Calculations on tetragonal MgAg2GeS4 (I-42m) with r²SCAN yield a formation enthalpy of -0.64 eV/atom. Calculations on cubic MoCo4Pt (F-43m) (+2% (001) biaxial strain) with r²SCAN (remark: doubtful) yield an atomic volume of 12.5 Å³ per atom.